First-principles data

reaction Ru(tmm)* → Ru* + tmm* on Ru(0001), tmm: trimethylenemethane | optB88-vdW//rev-vdW-DF2 (remark: this method puts whole depositions too far uphill) | energy change of the surface reaction, each species adsorbed on its own: -0.46 eV
NH* → H* + N* on Rh(211) | RPBE//rev-vdW-DF2 (remark: not checked against measurements) | energy change of the surface reaction, each species adsorbed on its own: -0.10 eV
reaction MoHCp(CO)3* + H* → MoCp(CO)3* + H2* on Mo(110) | RPBE//rev-vdW-DF2 (remark: this method puts whole depositions too far uphill) | energy change of the surface reaction, each species adsorbed on its own: -0.18 eV
elementary step cyclo[CH2CH2CH2CH2CH2]* → cyclo[CH2CH2CH2CH2CH]* + H* on the Ni(111) surface | rev-vdW-DF2 (remark: not checked against measurements) | energy change of the surface reaction, each species adsorbed on its own: 0.15 eV
the reaction TiCpNCl2* → TiCpCl2* + N* on N/Ti-terminated TiN(100) | rev-vdW-DF2 (remark: this method puts whole depositions too far uphill) | energy change of the surface reaction, each species adsorbed on its own: 1.45 eV
OH-terminated amorphous SiO2 (4.1 OH nm⁻²), reaction O-H* + Al(iBu)3 → O-Al(iBu)2* + isobutane (Al(iBu)3 = triisobutylaluminium), 1.45 nm² supercell | rev-vdW-DF2//r2SCAN+rVV10 (remark: not checked against measurements; one patch of a glass that a learned potential made; the reference surface relaxed to a lower form; the slab has a lower form) | ΔEr for forming the adsorbed products from the non-interacting reactants: -2.83 eV | net reaction energy with reactants and products at infinite separation: -2.52 eV | overall reaction energy, separated reactants to separated products (annealed surface): -2.63 eV | product desorption energy: 0.31 eV
reaction Ir(chd)* → Ir* + chd* on Ir(211), chd: 1,3-cyclohexadiene | r2SCAN+rVV10//rev-vdW-DF2 (remark: this method puts whole depositions too far uphill) | energy change of the surface reaction, each species adsorbed on its own: -0.14 eV
amorphous HfO2 with 6.7 OH per nm², reaction O-H* + Hf(NMe2)4 → O-Hf(NMe2)3* + HNMe2 (Hf(NMe2)4 = tetrakis(dimethylamido)hafnium) at a full inhibitor layer of hexanethiol (bound by HexSH + OH* → C6H13S* + H2O; 4.2 per nm²), less one molecule per cell,, 1.19 nm² cell | ωB97M-V//r2SCAN+rVV10 (remark: not checked against measurements; one patch of a glass that a learned potential made; the separated products may be too high) | net reaction energy with reactants and products at infinite separation: -0.03 eV
reaction Ti(CH3C(CH2)CH3)CpCl2* → TiCpCl2* + CH3C(CH2)CH3* on Al-terminated γ-TiAl(110) | RPBE//rev-vdW-DF2 (remark: this method puts whole depositions too far uphill; may include the slab's own magnetism) | energy change of the surface reaction, each species adsorbed on its own: -1.00 eV
otherwise clean (10-10)-oriented GaN surface, reaction C2H5* → H* + C2H4(g) (β-hydride elimination; the group's β H atom goes to a surface Ga atom that is two bonds from its site) at two bonded surface atoms (Ga-C2H5 and N-H), 1.32 nm² surface cell | ωB97M-V//r2SCAN+rVV10 (remark: not checked against measurements) | net reaction energy to the desorbed, separated products: 2.25 eV | pre-desorption reaction energy (to adsorbed products): 1.28 eV | E_des of the gaseous product: 0.97 eV
the reaction SiH3I* → SiH3* + I* on Si-terminated C54-TiSi2(111) | optB88-vdW//rev-vdW-DF2 (remark: not checked against measurements; a pose with a barely broken bond is lower) | energy change of the surface reaction, each species adsorbed on its own: -0.59 eV
amorphous Al2O3 bearing 7.2 fluorine atoms per square nanometer, reaction SiMe3(NMe2) → SiMe3* + NMe2* (SiMe3(NMe2) = (dimethylamino)trimethylsilane), 1.11 nm² supercell | r2SCAN+rVV10 (remark: not checked against measurements; a product has no bond to the surface, and might desorb; one patch of a glass that a learned potential made; the slab has a lower form) | ΔEr for forming the adsorbed products from the non-interacting reactants: -0.90 eV
W(110) with a terrace F coverage of 0.9 nm⁻², etch step *WOF3 + *F → WOF4(g) (the W is an adatom, and takes F from the terrace), 1.13 nm² surface cell | RPBE//r2SCAN+rVV10 (remark: not checked against measurements) | ΔEr for forming the separated products: 1.97 eV | energy change of the surface reaction up to the adsorbed products, without desorption: 0.62 eV | desorption energy (E_des) of the gas-phase product: 1.35 eV
the reaction NO* → N* + O* on Al-terminated RuAl(100) | RPBE//rev-vdW-DF2 (remark: not checked against measurements) | energy change of the surface reaction, each species adsorbed on its own: -1.87 eV
loss of one H atom from adsorbed CH3CH(CH3)NC(CH2)NC(CH3)CH3 to the Ni/Si-terminated NiSi(111) surface, leaving CH3CH(CH2)NC(CH2)NC(CH3)CH3* and H* | rev-vdW-DF2 (remark: not checked against measurements; the surface itself rearranges) | energy change of the surface reaction, each species adsorbed on its own: -0.78 eV
H-terminated Si(001)-(2×1), reaction BH3(g) + H* → BH2* + H2(g) (exchange with a surface group; the two bonds swap partners) at a surface Ge atom next to Si, 2.36 nm² surface cell | r2SCAN+rVV10 (remark: not checked against measurements) | net reaction energy including product desorption, from separated reactants to separated products: -0.14 eV